phonons alone in PBEsol, at 300 K run on tetragonal CaCuZnSi2 in I-4m2 finished: electron mean free path at 300 K = 17.7 nm
phonons alone in PBEsol, at 300 K run on TcRh2 in P63/mmc finished: electron mean free path at 300 K = 5.4 nm
phonons alone in PBEsol, at 300 K run on C15 MgZn2 in Fd-3m finished: electron mean free path at 300 K = 22.9 nm
phonons alone in PBEsol, at 300 K run on delta′-Ti2N in I41/amd finished: electron mean free path at 300 K = 6.5 nm
phonons alone in PBEsol, at 300 K run on cubic ZrRu3C in Pm-3m finished: electron mean free path at 300 K = 21.3 nm
phonons alone in PBEsol, at 300 K run on Heusler LiNi2Ge in Fm-3m finished: electron mean free path at 300 K = 10.5 nm
phonons alone in PBEsol, at 300 K run on ScAuGe in P63mc finished: electron mean free path at 300 K = 48.7 nm
phonons alone in PBEsol, at 300 K run on rhombohedral RbAuZn2 in R-3m finished: electron mean free path at 300 K = 10.9 nm
phonons alone in PBEsol, at 300 K run on hexagonal Sc2NS in P63/mmc finished: electron mean free path at 300 K = 7.3 nm
phonons alone in PBEsol, at 300 K run on hexagonal Cr2CN in P-6m2 finished: electron mean free path at 300 K = 12.4 nm
phonons alone in PBEsol, at 300 K run on tetragonal Ba2Ru2AuB2 in I4/mmm finished: electron mean free path at 300 K = 2.1 nm
phonons alone in r²SCAN, at 300 K run on rocksalt yttrium arsenide in Fm-3m finished: electron mean free path at 300 K = 30.5 nm
phonons alone in PBEsol, at 300 K run on fcc palladium hydride finished: electron mean free path at 300 K = 2.0 nm
phonons alone in r²SCAN, at 300 K run on hexagonal Ti5Sn3O in P63/mcm finished: electron mean free path at 300 K = 3.0 nm
phonons alone in PBEsol, at 300 K run on tetragonal ScNiAl5 in P4/mmm finished: electron mean free path at 300 K = 16.7 nm
phonons alone in PBEsol, at 300 K run on orthorhombic LaCuGe2 in Cmcm finished: electron mean free path at 300 K = 8.5 nm
phonons alone in PBEsol, at 300 K run on trigonal ThAuGe in P3m1 finished: electron mean free path at 300 K = 3.6 nm
phonons alone in PBEsol, at 300 K run on orthorhombic ScCuBe4 in Cmmm finished: electron mean free path at 300 K = 9.6 nm
phonons alone in PBEsol, at 300 K run on Ta2Te in P4/nmm finished: electron mean free path at 300 K = 2.3 nm
phonons alone in PBEsol, at 300 K run on hexagonal CaMg2 in P63/mmc finished: electron mean free path at 300 K = 14.4 nm
phonons alone in PBEsol, at 300 K run on ZrGe in Cmcm finished: electron mean free path at 300 K = 13.4 nm
phonons alone in PBEsol, at 300 K run on YCuIn in P-62m finished: electron mean free path at 300 K = 8.0 nm
phonons alone in PBEsol, at 300 K run on rhombohedral LuTaC2 in R-3m finished: electron mean free path at 300 K = 14.6 nm
phonons alone in PBEsol, at 300 K run on hexagonal Re3Ir in P63/mmc finished: electron mean free path at 300 K = 5.6 nm